Relaxed structures from a DFT study of Ni substituting for Al at the coincidence interface of RuAl(110) with Ti-terminated TiN(111)

They can include metastable forms and reference structures, such as a clean host or a free molecule. Learned potentials proposed many of the starting structures, and made any amorphous part.

A periodic cell (Al77N63NiRu78Ti84), relaxed in r2SCAN with the first 68 atoms held:
303
Lattice="-2.9827 8.4365 0 -17.8964 -4.2182 0 0.049 0.2962 22.4024" pbc="T T T"
N -12.57 -0.913 18.349
N -15.535 -0.338 18.343
N -14.607 4.693 18.337
N -14.542 -3.151 18.364
N -17.485 -2.55 18.403
N -9.612 -1.518 18.416
N -18.515 0.248 18.357
N -7.617 0.705 18.439
N -10.617 1.309 18.4
N -13.598 1.882 18.378
N -16.556 2.457 18.387
N -19.497 3.048 18.406
N -8.658 3.514 18.415
N -11.647 4.104 18.364
N -3.623 5.074 18.389
N -6.622 5.694 18.447
N -4.571 7.875 18.431
N -4.587 0.071 18.464
N -2.596 2.283 18.455
N -5.631 2.909 18.454
N -9.627 6.313 18.472
Ti -12.896 -2.577 19.523
Ti -15.791 -1.997 19.533
Ti -11.995 2.434 19.497
Ti -0.883 2.808 19.515
Ti -14.958 3.036 19.514
Ti -12.997 5.222 19.54
Ti -4.922 6.165 19.546
Ti -7.98 -0.923 19.558
Ti -10.929 -0.317 19.562
Ti -13.887 0.222 19.587
Ti -2.849 0.608 19.623
Ti -16.855 0.752 19.596
Ti -5.904 1.201 19.615
Ti -8.972 1.828 19.593
Ti -3.946 3.429 19.582
Ti -17.883 3.623 19.553
Ti -7.011 4.033 19.61
Ti -10.038 4.619 19.611
Ti -1.94 5.539 19.564
Ti -7.95 6.827 19.589
Ti -2.895 8.449 19.572
Ru -15.34 4.634 21.64
Ru -18.453 4.808 21.649
Ru -12.335 0.42 21.672
Ru -9.36 0.365 21.673
Ru -15.378 0.53 21.69
Ru -18.414 0.641 21.697
Ru -0.652 0.641 21.748
Ru -12.19 4.625 21.726
Ru -3.452 4.836 21.716
Ru -6.486 0.363 21.788
Ru -9.165 4.659 21.817
Ru -6.302 4.822 21.774
Al -10.859 -1.746 21.929
Al -13.932 -1.593 21.899
Al -17.003 -1.483 21.92
Ru -3.638 0.549 21.852
Al -13.752 2.548 21.922
Al -10.732 2.527 21.921
Al -16.845 2.63 21.941
Al -7.798 2.546 21.99
Al -4.996 2.647 22.024
Al -2.088 2.718 21.974
Al -19.919 2.755 21.967
Al -10.791 6.669 22.092
Al -4.99 6.977 22.1
Al -7.888 6.814 22.215
Al -16.953 -3.953 1.537
Ru -15.446 -1.881 1.535
Ru -12.425 -1.935 1.528
Al -16.935 0.246 1.508
Al -13.908 0.188 1.494
Al -10.908 0.157 1.512
Ru -15.398 2.308 1.541
Al -16.917 4.434 1.491
Al -13.889 4.381 1.507
Al -2.032 4.483 1.544
Ru -9.43 -1.961 1.603
Ru -18.443 -1.842 1.588
Al -7.96 0.175 1.605
Al -2.045 0.269 1.627
Ru -12.384 2.274 1.556
Ru -9.416 2.28 1.602
Ru -6.465 2.313 1.647
Ru -18.426 2.361 1.56
Ru -3.511 2.355 1.634
Al -10.887 4.367 1.603
Al -4.969 4.453 1.625
Ru -3.509 6.599 1.64
Al -5.018 0.219 1.679
Al -7.906 4.406 1.669
Ru -9.442 6.494 1.736
Ru -6.462 6.567 1.742
Al -13.924 -1.902 3.648
Ru -18.42 0.222 3.646
Ru -15.423 0.212 3.609
Ru -12.419 0.196 3.621
Ru -18.401 4.44 3.638
Ru -15.415 4.42 3.622
Al -16.918 -1.89 3.681
Al -10.937 -1.913 3.686
Ru -9.445 0.193 3.682
Ru -0.508 0.231 3.698
Al -19.892 2.336 3.724
Al -16.92 2.322 3.657
Al -13.916 2.308 3.657
Al -10.926 2.306 3.71
Al -2.01 2.33 3.744
Ru -12.43 4.408 3.671
Ru -9.448 4.415 3.743
Ru -3.488 4.445 3.712
Ru -6.479 0.206 3.751
Ru -3.495 0.223 3.756
Al -7.958 2.315 3.766
Al -4.982 2.327 3.782
Ru -6.459 4.434 3.757
Al -10.957 6.525 3.784
Al -7.962 6.538 3.842
Al -4.965 6.551 3.812
Al -16.919 0.196 5.703
Al -13.928 0.21 5.678
Al -10.934 0.227 5.74
Al -16.898 4.42 5.746
Ru -18.39 -1.923 5.823
Ru -15.407 -1.915 5.767
Ru -12.425 -1.899 5.772
Ru -9.465 -1.887 5.847
Al -7.974 0.226 5.835
Al -1.981 0.201 5.839
Ru -18.395 2.3 5.807
Ru -15.433 2.318 5.754
Ru -12.447 2.341 5.783
Al -19.869 4.413 5.782
Al -13.929 4.435 5.757
Al -10.98 4.445 5.831
Al -1.99 4.409 5.794
Al -4.983 0.216 5.873
Ru -9.462 2.346 5.856
Ru -6.477 2.331 5.897
Ru -3.483 2.308 5.883
Al -7.976 4.443 5.863
Al -4.971 4.425 5.857
Ru -6.466 6.54 5.91
Ru -3.464 6.522 5.871
Ru -9.475 6.553 5.906
Al -13.872 -1.919 7.837
Ru -15.43 0.163 7.774
Ru -12.45 0.255 7.784
Al -13.995 2.318 7.836
Al -16.855 -1.971 7.898
Al -10.948 -1.852 7.922
Ru -18.37 0.145 7.877
Ru -0.452 0.147 7.932
Ru -9.478 0.284 7.922
Al -16.904 2.296 7.89
Al -11.019 2.394 7.913
Ru -18.351 4.388 7.893
Ru -15.377 4.431 7.885
Ru -6.487 0.246 7.99
Ru -3.457 0.191 7.982
Al -19.846 2.262 7.972
Al -4.973 2.313 8.026
Al -1.946 2.261 7.981
Al -8.002 2.375 8.012
Ru -6.494 4.442 7.975
Ru -3.458 4.385 7.954
Ru -12.541 4.464 7.996
Ru -9.524 4.479 7.968
Al -4.95 6.501 8.007
Al -10.999 6.585 8.009
Al -7.984 6.561 8.022
Al -13.957 0.237 9.697
Al -16.839 0.052 9.825
Al -11.066 0.401 9.826
Al -19.735 4.321 9.945
Al -1.91 4.29 9.948
Al -16.77 4.404 9.903
Al -1.851 0.088 9.997
Al -4.924 0.205 10.018
Al -7.997 0.365 9.993
Al -4.991 4.419 9.972
Al -11.134 4.536 10.024
Al -8.095 4.503 9.994
Ru -15.193 -1.957 10.066
Ru -12.359 -1.735 10.109
Ru -15.509 2.232 10.122
Ru -12.715 2.424 10.084
Ru -18.2 -2.042 10.17
Ru -9.528 -1.737 10.239
Ru -18.366 2.203 10.196
Ru -9.661 2.429 10.187
Ni -14.094 4.529 10.169
Ru -3.416 6.403 10.217
Ru -6.462 6.515 10.225
Ru -9.512 6.632 10.242
Ru -3.385 2.241 10.265
Ru -6.503 2.421 10.277
Ti -12.944 -2.582 12.287
Ti -16.004 -1.987 12.289
Ti -10.865 -0.469 12.345
Ti -13.882 0.228 12.32
Ti -11.794 2.428 12.278
Ti -1.041 2.827 12.344
Ti -14.814 3.036 12.276
Ti -17.892 3.632 12.327
Ti -12.884 5.213 12.292
Ti -1.998 5.738 12.347
Ti -4.982 6.304 12.319
Ti -7.95 6.831 12.327
Ti -7.928 -1.075 12.35
Ti -3.063 0.616 12.381
Ti -16.905 0.9 12.367
Ti -5.957 1.194 12.392
Ti -8.839 1.831 12.372
Ti -3.951 3.432 12.361
Ti -6.88 4.018 12.399
Ti -9.844 4.618 12.421
Ti -3.059 8.469 12.399
N -14.265 -1.451 13.445
N -12.209 0.739 13.433
N -16.204 4.149 13.448
N -16.258 -3.66 13.458
N -11.235 -2.093 13.465
N -17.263 -0.814 13.481
N -9.241 0.133 13.496
N -1.369 1.17 13.512
N -15.21 1.363 13.458
N -4.311 1.769 13.55
N -18.211 1.984 13.522
N -10.19 2.949 13.545
N -13.177 3.54 13.484
N -2.338 4.011 13.506
N -5.28 4.597 13.526
N -8.238 5.171 13.536
N -11.221 5.741 13.51
N -6.285 -0.472 13.563
N -7.229 2.36 13.576
N -3.322 6.809 13.557
N -6.302 7.392 13.571
Ti -14.587 -3.132 14.641
Ti -13.543 1.864 14.649
Ti -17.562 -2.52 14.686
Ti -9.574 -1.55 14.697
Ti -12.572 -0.935 14.666
Ti -15.568 -0.318 14.666
Ti -18.566 0.304 14.699
Ti -7.614 0.674 14.741
Ti -10.571 1.273 14.684
Ti -2.642 2.298 14.721
Ti -16.528 2.494 14.673
Ti -19.521 3.117 14.704
Ti -11.564 4.091 14.717
Ti -14.568 4.698 14.668
Ti -3.638 5.134 14.715
Ti -6.616 5.709 14.724
Ti -9.575 6.294 14.731
Ti -4.631 7.932 14.748
Ti -4.641 0.084 14.77
Ti -5.606 2.892 14.758
Ti -8.571 3.496 14.764
N -12.905 -2.605 15.905
N -15.882 -2.003 15.92
N -10.92 -0.393 15.93
N -13.9 0.206 15.906
N -16.878 0.809 15.925
N -11.912 2.412 15.929
N -14.892 3.012 15.911
N -17.871 3.626 15.929
N -12.908 5.232 15.932
N -7.934 -0.992 15.978
N -2.971 0.624 15.992
N -5.949 1.224 16.006
N -8.929 1.819 15.976
N -0.976 2.824 15.953
N -3.963 3.431 15.982
N -6.943 4.042 15.999
N -9.926 4.64 15.979
N -1.969 5.638 15.956
N -4.956 6.249 15.987
N -7.935 6.849 16.005
N -2.963 8.452 15.959
Ti -14.212 -1.466 17.143
Ti -13.265 3.556 17.145
Ti -11.241 -2.058 17.169
Ti -17.205 -0.875 17.166
Ti -6.282 -0.45 17.239
Ti -9.281 0.163 17.213
Ti -12.261 0.759 17.179
Ti -1.291 1.141 17.228
Ti -15.221 1.345 17.189
Ti -18.196 1.922 17.196
Ti -7.27 2.355 17.24
Ti -10.273 2.961 17.188
Ti -2.312 3.941 17.207
Ti -16.229 4.163 17.152
Ti -5.304 4.565 17.236
Ti -19.193 4.759 17.192
Ti -11.268 5.78 17.222
Ti -3.269 6.755 17.213
Ti -6.265 7.377 17.246
Ti -4.267 1.754 17.271
Ti -8.296 5.192 17.258

A periodic cell (Al77N63NiRu78Ti84), relaxed in r2SCAN with the first 68 atoms held:
303
Lattice="-2.9827 8.4365 0 -17.8964 -4.2182 0 0.049 0.2962 22.4024" pbc="T T T"
N -12.57 -0.913 18.349
N -15.535 -0.338 18.343
N -14.607 4.693 18.337
N -14.542 -3.151 18.364
N -17.485 -2.55 18.403
N -9.612 -1.518 18.416
N -18.515 0.248 18.357
N -7.617 0.705 18.439
N -10.617 1.309 18.4
N -13.598 1.882 18.378
N -16.556 2.457 18.387
N -19.497 3.048 18.406
N -8.658 3.514 18.415
N -11.647 4.104 18.364
N -3.623 5.074 18.389
N -6.622 5.694 18.447
N -4.571 7.875 18.431
N -4.587 0.071 18.464
N -2.596 2.283 18.455
N -5.631 2.909 18.454
N -9.627 6.313 18.472
Ti -12.896 -2.577 19.523
Ti -15.791 -1.997 19.533
Ti -11.995 2.434 19.497
Ti -0.883 2.808 19.515
Ti -14.958 3.036 19.514
Ti -12.997 5.222 19.54
Ti -4.922 6.165 19.546
Ti -7.98 -0.923 19.558
Ti -10.929 -0.317 19.562
Ti -13.887 0.222 19.587
Ti -2.849 0.608 19.623
Ti -16.855 0.752 19.596
Ti -5.904 1.201 19.615
Ti -8.972 1.828 19.593
Ti -3.946 3.429 19.582
Ti -17.883 3.623 19.553
Ti -7.011 4.033 19.61
Ti -10.038 4.619 19.611
Ti -1.94 5.539 19.564
Ti -7.95 6.827 19.589
Ti -2.895 8.449 19.572
Ru -15.34 4.634 21.64
Ru -18.453 4.808 21.649
Ru -12.335 0.42 21.672
Ru -9.36 0.365 21.673
Ru -15.378 0.53 21.69
Ru -18.414 0.641 21.697
Ru -0.652 0.641 21.748
Ru -12.19 4.625 21.726
Ru -3.452 4.836 21.716
Ru -6.486 0.363 21.788
Ru -9.165 4.659 21.817
Ru -6.302 4.822 21.774
Al -10.859 -1.746 21.929
Al -13.932 -1.593 21.899
Al -17.003 -1.483 21.92
Ru -3.638 0.549 21.852
Al -13.752 2.548 21.922
Al -10.732 2.527 21.921
Al -16.845 2.63 21.941
Al -7.798 2.546 21.99
Al -4.996 2.647 22.024
Al -2.088 2.718 21.974
Al -19.919 2.755 21.967
Al -10.791 6.669 22.092
Al -4.99 6.977 22.1
Al -7.888 6.814 22.215
Al -16.951 -3.956 1.538
Ru -15.445 -1.884 1.535
Ru -12.422 -1.938 1.526
Al -16.932 0.243 1.51
Al -13.907 0.185 1.494
Al -10.906 0.154 1.51
Ru -15.396 2.306 1.542
Al -16.915 4.432 1.491
Al -13.888 4.379 1.506
Al -2.027 4.481 1.547
Ru -9.426 -1.964 1.602
Ru -18.44 -1.845 1.589
Al -7.954 0.173 1.602
Al -2.039 0.265 1.63
Ru -12.383 2.27 1.556
Ru -9.413 2.276 1.6
Ru -6.46 2.309 1.647
Ru -18.423 2.358 1.562
Ru -3.507 2.352 1.635
Al -10.884 4.364 1.601
Al -4.963 4.45 1.624
Ru -3.505 6.596 1.64
Al -5.012 0.217 1.68
Al -7.9 4.403 1.665
Ru -9.438 6.491 1.736
Ru -6.457 6.564 1.742
Al -13.92 -1.911 3.644
Ru -15.419 0.201 3.612
Ru -12.415 0.187 3.617
Ru -18.4 4.431 3.639
Ru -15.409 4.411 3.622
Al -16.915 -1.896 3.684
Al -10.93 -1.92 3.681
Ru -18.413 0.22 3.653
Ru -9.438 0.19 3.675
Ru -6.471 0.199 3.749
Ru -0.499 0.225 3.705
Al -19.887 2.329 3.728
Al -16.912 2.315 3.663
Al -13.913 2.299 3.66
Al -10.923 2.3 3.707
Al -2 2.325 3.746
Ru -12.428 4.399 3.669
Ru -9.439 4.409 3.737
Ru -3.481 4.439 3.714
Ru -3.485 0.218 3.759
Al -7.949 2.31 3.764
Al -4.974 2.32 3.783
Ru -6.45 4.428 3.755
Al -10.952 6.519 3.781
Al -7.952 6.533 3.84
Al -4.955 6.546 3.815
Al -16.911 0.185 5.71
Al -13.924 0.2 5.677
Al -10.927 0.216 5.73
Al -16.903 4.411 5.74
Ru -18.381 -1.933 5.83
Ru -15.399 -1.93 5.766
Ru -12.418 -1.907 5.762
Ru -9.458 -1.889 5.841
Al -7.961 0.22 5.83
Al -1.969 0.191 5.846
Ru -18.387 2.297 5.814
Ru -15.424 2.31 5.766
Ru -12.441 2.327 5.783
Ru -9.453 2.337 5.848
Al -19.851 4.404 5.799
Al -13.933 4.426 5.761
Al -10.961 4.437 5.813
Al -1.978 4.403 5.797
Al -4.97 0.209 5.873
Ru -6.465 2.324 5.896
Ru -3.471 2.3 5.885
Al -7.964 4.435 5.857
Al -4.959 4.418 5.857
Ru -9.462 6.547 5.9
Ru -6.454 6.532 5.91
Ru -3.451 6.515 5.878
Al -13.865 -1.903 7.83
Ru -15.412 0.16 7.778
Ru -12.433 0.255 7.776
Al -13.989 2.337 7.849
Al -16.833 -1.985 7.892
Al -10.951 -1.878 7.909
Ru -18.362 0.123 7.886
Ru -0.426 0.138 7.942
Ru -9.471 0.266 7.907
Al -16.905 2.267 7.903
Al -10.997 2.383 7.916
Ru -15.459 4.423 7.884
Ru -12.486 4.461 7.921
Ru -6.473 0.241 7.988
Ru -3.443 0.181 7.987
Al -1.937 2.245 7.987
Al -19.823 2.258 7.98
Al -4.957 2.306 8.026
Al -7.993 2.362 8.007
Ru -18.296 4.382 7.961
Ru -6.48 4.434 7.972
Ru -3.444 4.379 7.956
Ru -9.501 4.472 7.959
Al -4.936 6.495 8.009
Al -10.977 6.583 8.003
Al -7.971 6.555 8.022
Al -13.929 0.2 9.697
Al -16.814 0.022 9.826
Al -11.041 0.373 9.82
Al -14.093 4.477 9.933
Al -1.836 0.077 10.002
Al -4.92 0.194 10.019
Al -7.994 0.35 9.983
Al -19.704 4.29 9.977
Al -1.904 4.271 9.954
Al -4.984 4.408 9.972
Al -11.112 4.511 9.995
Al -8.08 4.492 9.991
Ru -15.166 -2.004 10.056
Ru -12.377 -1.779 10.107
Ru -15.523 2.176 10.123
Ru -12.68 2.381 10.093
Ni -16.763 4.359 10.125
Ru -18.18 -2.057 10.171
Ru -9.496 -1.758 10.237
Ru -18.326 2.176 10.2
Ru -9.646 2.417 10.186
Ru -3.401 6.387 10.219
Ru -6.451 6.508 10.225
Ru -9.501 6.617 10.242
Ru -3.374 2.226 10.271
Ru -6.492 2.406 10.272
Ti -12.979 -2.596 12.27
Ti -16.011 -1.983 12.272
Ti -7.928 -1.066 12.35
Ti -13.901 0.238 12.322
Ti -11.805 2.44 12.298
Ti -1.044 2.825 12.342
Ti -14.847 3.034 12.296
Ti -17.89 3.66 12.303
Ti -12.875 5.228 12.312
Ti -1.994 5.744 12.345
Ti -4.98 6.304 12.319
Ti -7.95 6.831 12.328
Ti -10.883 -0.46 12.353
Ti -3.062 0.615 12.379
Ti -16.925 0.899 12.359
Ti -5.956 1.195 12.392
Ti -8.841 1.832 12.373
Ti -3.95 3.432 12.363
Ti -6.877 4.018 12.4
Ti -9.846 4.621 12.414
Ti -3.058 8.471 12.405
N -14.271 -1.445 13.443
N -12.219 0.743 13.435
N -16.262 -3.656 13.458
N -11.247 -2.086 13.466
N -17.269 -0.813 13.479
N -9.247 0.134 13.492
N -1.37 1.172 13.513
N -15.223 1.37 13.461
N -18.215 1.992 13.517
N -10.193 2.95 13.546
N -13.188 3.542 13.49
N -2.338 4.012 13.504
N -16.219 4.152 13.465
N -5.28 4.599 13.526
N -8.239 5.171 13.535
N -11.224 5.745 13.51
N -6.286 -0.471 13.563
N -4.311 1.769 13.55
N -7.23 2.362 13.575
N -3.322 6.811 13.558
N -6.302 7.392 13.572
Ti -14.595 -3.126 14.637
Ti -17.56 -2.514 14.682
Ti -9.576 -1.546 14.697
Ti -12.579 -0.932 14.667
Ti -15.579 -0.316 14.662
Ti -18.569 0.303 14.7
Ti -7.616 0.676 14.74
Ti -10.574 1.274 14.685
Ti -13.547 1.866 14.651
Ti -2.644 2.298 14.722
Ti -16.542 2.494 14.674
Ti -19.526 3.12 14.706
Ti -11.57 4.093 14.719
Ti -14.571 4.703 14.666
Ti -3.638 5.135 14.714
Ti -6.615 5.709 14.725
Ti -9.579 6.295 14.73
Ti -4.633 7.933 14.749
Ti -4.643 0.084 14.769
Ti -5.607 2.893 14.759
Ti -8.574 3.497 14.764
N -12.909 -2.604 15.905
N -15.885 -2 15.921
N -10.925 -0.391 15.93
N -13.905 0.208 15.905
N -16.882 0.81 15.925
N -11.915 2.414 15.931
N -14.897 3.015 15.912
N -17.876 3.629 15.929
N -12.912 5.235 15.933
N -7.936 -0.99 15.978
N -2.972 0.624 15.992
N -5.95 1.224 16.006
N -8.93 1.82 15.976
N -0.978 2.825 15.954
N -3.964 3.432 15.982
N -6.944 4.042 15.998
N -9.928 4.641 15.978
N -1.97 5.64 15.956
N -4.957 6.249 15.987
N -7.936 6.848 16.004
N -2.964 8.454 15.96
Ti -14.214 -1.464 17.142
Ti -13.267 3.558 17.146
Ti -11.242 -2.057 17.169
Ti -17.206 -0.874 17.166
Ti -6.283 -0.45 17.24
Ti -9.282 0.164 17.212
Ti -12.262 0.76 17.181
Ti -1.29 1.141 17.227
Ti -15.223 1.346 17.188
Ti -18.198 1.922 17.198
Ti -7.271 2.356 17.24
Ti -10.273 2.962 17.188
Ti -2.313 3.943 17.206
Ti -16.232 4.164 17.152
Ti -5.304 4.565 17.237
Ti -19.195 4.76 17.193
Ti -11.269 5.78 17.222
Ti -3.27 6.755 17.212
Ti -6.266 7.378 17.246
Ti -4.267 1.754 17.271
Ti -8.297 5.193 17.257

A periodic cell (Al77N63NiRu78Ti84), relaxed in r2SCAN with the first 68 atoms held:
303
Lattice="-2.9827 8.4365 0 -17.8964 -4.2182 0 0.049 0.2962 22.4024" pbc="T T T"
N -12.57 -0.913 18.349
N -15.535 -0.338 18.343
N -14.607 4.693 18.337
N -14.542 -3.151 18.364
N -17.485 -2.55 18.403
N -9.612 -1.518 18.416
N -18.515 0.248 18.357
N -7.617 0.705 18.439
N -10.617 1.309 18.4
N -13.598 1.882 18.378
N -16.556 2.457 18.387
N -19.497 3.048 18.406
N -8.658 3.514 18.415
N -11.647 4.104 18.364
N -3.623 5.074 18.389
N -6.622 5.694 18.447
N -4.571 7.875 18.431
N -4.587 0.071 18.464
N -2.596 2.283 18.455
N -5.631 2.909 18.454
N -9.627 6.313 18.472
Ti -12.896 -2.577 19.523
Ti -15.791 -1.997 19.533
Ti -11.995 2.434 19.497
Ti -0.883 2.808 19.515
Ti -14.958 3.036 19.514
Ti -12.997 5.222 19.54
Ti -4.922 6.165 19.546
Ti -7.98 -0.923 19.558
Ti -10.929 -0.317 19.562
Ti -13.887 0.222 19.587
Ti -2.849 0.608 19.623
Ti -16.855 0.752 19.596
Ti -5.904 1.201 19.615
Ti -8.972 1.828 19.593
Ti -3.946 3.429 19.582
Ti -17.883 3.623 19.553
Ti -7.011 4.033 19.61
Ti -10.038 4.619 19.611
Ti -1.94 5.539 19.564
Ti -7.95 6.827 19.589
Ti -2.895 8.449 19.572
Ru -15.34 4.634 21.64
Ru -18.453 4.808 21.649
Ru -12.335 0.42 21.672
Ru -9.36 0.365 21.673
Ru -15.378 0.53 21.69
Ru -18.414 0.641 21.697
Ru -0.652 0.641 21.748
Ru -12.19 4.625 21.726
Ru -3.452 4.836 21.716
Ru -6.486 0.363 21.788
Ru -9.165 4.659 21.817
Ru -6.302 4.822 21.774
Al -10.859 -1.746 21.929
Al -13.932 -1.593 21.899
Al -17.003 -1.483 21.92
Ru -3.638 0.549 21.852
Al -13.752 2.548 21.922
Al -10.732 2.527 21.921
Al -16.845 2.63 21.941
Al -7.798 2.546 21.99
Al -4.996 2.647 22.024
Al -2.088 2.718 21.974
Al -19.919 2.755 21.967
Al -10.791 6.669 22.092
Al -4.99 6.977 22.1
Al -7.888 6.814 22.215
Al -16.953 -3.952 1.539
Ru -15.446 -1.878 1.536
Ru -12.425 -1.934 1.528
Al -16.935 0.247 1.511
Al -13.909 0.188 1.497
Al -10.909 0.157 1.514
Ru -15.398 2.309 1.542
Al -16.918 4.436 1.493
Al -13.89 4.38 1.506
Al -2.028 4.484 1.549
Ru -9.429 -1.962 1.604
Ru -18.441 -1.84 1.589
Al -7.956 0.175 1.604
Al -2.04 0.269 1.629
Ru -12.384 2.272 1.555
Ru -9.414 2.278 1.6
Ru -6.46 2.312 1.647
Ru -18.425 2.362 1.562
Ru -3.508 2.355 1.636
Al -10.884 4.366 1.599
Al -4.961 4.453 1.628
Ru -3.506 6.599 1.639
Al -5.013 0.219 1.68
Al -7.899 4.406 1.665
Ru -9.439 6.494 1.736
Ru -6.458 6.567 1.742
Ru -15.422 0.206 3.614
Ru -12.423 0.194 3.623
Ru -18.403 4.438 3.642
Ru -15.412 4.415 3.625
Al -16.917 -1.891 3.687
Al -13.925 -1.907 3.652
Al -10.938 -1.914 3.686
Ru -18.416 0.223 3.656
Ru -9.442 0.194 3.678
Ru -6.473 0.205 3.749
Ru -0.506 0.233 3.704
Al -19.891 2.337 3.725
Al -16.916 2.322 3.662
Al -13.915 2.305 3.657
Al -10.925 2.305 3.706
Al -2.003 2.33 3.749
Ru -12.428 4.406 3.667
Ru -9.438 4.413 3.734
Ru -3.476 4.444 3.722
Ru -3.489 0.223 3.759
Al -7.951 2.314 3.763
Al -4.973 2.326 3.784
Ru -6.45 4.433 3.757
Al -10.953 6.524 3.781
Al -7.953 6.538 3.839
Al -4.957 6.55 3.813
Al -16.92 0.197 5.722
Al -13.941 0.21 5.697
Al -10.933 0.224 5.74
Al -16.905 4.421 5.738
Ru -18.386 -1.914 5.839
Ru -15.409 -1.906 5.778
Ru -12.427 -1.891 5.773
Ru -9.459 -1.883 5.839
Al -7.964 0.226 5.832
Al -1.973 0.202 5.843
Ru -18.396 2.296 5.808
Ru -15.426 2.309 5.761
Ru -12.444 2.332 5.779
Ru -9.454 2.342 5.847
Al -19.869 4.414 5.783
Al -13.932 4.433 5.751
Al -10.958 4.441 5.806
Al -1.966 4.408 5.825
Al -4.973 0.215 5.872
Ru -6.467 2.33 5.895
Ru -3.472 2.309 5.888
Al -7.964 4.44 5.857
Al -4.959 4.423 5.862
Ru -6.456 6.539 5.91
Ru -3.458 6.519 5.877
Ru -9.463 6.553 5.9
Al -13.891 -1.899 7.837
Ru -15.478 0.183 7.83
Ru -12.458 0.255 7.788
Al -13.985 2.337 7.843
Al -16.852 -1.969 7.911
Al -10.942 -1.857 7.912
Ru -0.448 0.139 7.944
Ru -9.474 0.275 7.912
Al -16.909 2.317 7.879
Al -11.002 2.381 7.912
Ru -18.364 4.392 7.896
Ru -15.415 4.444 7.87
Ru -12.468 4.469 7.912
Ru -18.299 0.15 7.967
Ru -6.475 0.246 7.988
Ru -3.447 0.191 7.985
Al -19.835 2.249 7.967
Al -4.961 2.311 8.026
Al -1.926 2.266 7.987
Al -7.994 2.367 8.007
Ru -6.478 4.437 7.975
Ru -3.435 4.379 7.965
Ru -9.498 4.476 7.957
Al -4.943 6.493 8.009
Al -10.976 6.592 8.004
Al -7.971 6.56 8.022
Al -13.97 0.222 9.712
Al -11.049 0.373 9.82
Al -16.82 4.378 9.898
Al -14.027 4.503 9.922
Al -1.849 0.067 10.003
Al -4.918 0.197 10.019
Al -7.991 0.356 9.985
Al -19.732 4.287 9.955
Al -1.893 4.264 9.979
Al -4.984 4.41 9.975
Al -11.105 4.516 9.994
Al -8.085 4.493 9.992
Ru -15.218 -1.959 10.054
Ru -12.371 -1.758 10.124
Ni -16.806 0.014 10.05
Ru -15.531 2.211 10.112
Ru -12.674 2.381 10.094
Ru -18.175 -2.067 10.171
Ru -9.492 -1.751 10.24
Ru -18.338 2.147 10.184
Ru -9.649 2.415 10.186
Ru -3.403 6.384 10.22
Ru -6.454 6.507 10.225
Ru -9.499 6.623 10.243
Ru -3.379 2.228 10.264
Ru -6.493 2.411 10.274
Ti -12.959 -2.585 12.297
Ti -16.021 -1.977 12.264
Ti -13.887 0.225 12.326
Ti -16.925 0.894 12.278
Ti -11.799 2.436 12.301
Ti -1.042 2.829 12.339
Ti -14.83 3.018 12.282
Ti -17.906 3.632 12.328
Ti -12.867 5.225 12.322
Ti -4.982 6.305 12.321
Ti -7.949 6.832 12.33
Ti -7.925 -1.066 12.351
Ti -10.876 -0.458 12.355
Ti -3.063 0.618 12.379
Ti -5.955 1.195 12.392
Ti -8.839 1.832 12.374
Ti -3.953 3.432 12.362
Ti -6.878 4.019 12.401
Ti -9.843 4.621 12.416
Ti -2.007 5.74 12.351
Ti -3.064 8.479 12.397
N -14.273 -1.448 13.444
N -12.211 0.741 13.439
N -16.266 -3.653 13.454
N -11.241 -2.087 13.472
N -17.266 -0.809 13.468
N -9.242 0.135 13.497
N -1.373 1.175 13.511
N -15.223 1.361 13.45
N -18.219 1.987 13.514
N -10.19 2.951 13.548
N -13.184 3.539 13.491
N -2.339 4.013 13.505
N -16.215 4.146 13.451
N -5.281 4.599 13.527
N -8.239 5.172 13.537
N -11.221 5.745 13.513
N -6.284 -0.47 13.565
N -4.31 1.77 13.551
N -7.23 2.362 13.577
N -3.325 6.812 13.556
N -6.302 7.393 13.572
Ti -14.595 -3.13 14.636
Ti -17.564 -2.518 14.687
Ti -9.575 -1.546 14.7
Ti -12.575 -0.931 14.673
Ti -15.58 -0.316 14.652
Ti -18.566 0.311 14.689
Ti -7.614 0.676 14.742
Ti -10.572 1.274 14.688
Ti -13.539 1.865 14.651
Ti -2.643 2.3 14.722
Ti -16.536 2.489 14.656
Ti -19.534 3.123 14.708
Ti -11.566 4.093 14.722
Ti -14.572 4.697 14.667
Ti -3.64 5.135 14.716
Ti -6.616 5.71 14.726
Ti -9.578 6.296 14.732
Ti -4.634 7.934 14.746
Ti -4.642 0.085 14.771
Ti -5.606 2.894 14.759
Ti -8.572 3.498 14.765
N -12.909 -2.607 15.904
N -15.885 -2 15.918
N -10.923 -0.392 15.932
N -13.905 0.208 15.903
N -16.881 0.809 15.919
N -11.915 2.413 15.931
N -14.899 3.012 15.908
N -17.875 3.626 15.925
N -12.913 5.234 15.934
N -7.934 -0.991 15.979
N -2.972 0.626 15.993
N -5.949 1.225 16.007
N -8.929 1.82 15.977
N -0.976 2.827 15.951
N -3.963 3.432 15.982
N -6.943 4.042 15.999
N -9.927 4.641 15.98
N -1.97 5.64 15.954
N -4.957 6.25 15.987
N -7.935 6.849 16.005
N -2.964 8.455 15.959
Ti -14.215 -1.464 17.142
Ti -13.267 3.557 17.147
Ti -11.242 -2.057 17.169
Ti -17.206 -0.874 17.164
Ti -6.282 -0.45 17.24
Ti -9.282 0.164 17.213
Ti -12.261 0.759 17.182
Ti -1.29 1.14 17.227
Ti -15.223 1.345 17.183
Ti -18.197 1.922 17.193
Ti -7.27 2.356 17.24
Ti -10.274 2.962 17.189
Ti -2.311 3.942 17.206
Ti -16.232 4.164 17.152
Ti -5.304 4.565 17.237
Ti -19.194 4.76 17.193
Ti -11.269 5.78 17.223
Ti -3.269 6.756 17.211
Ti -6.266 7.378 17.247
Ti -4.267 1.755 17.271
Ti -8.297 5.193 17.258
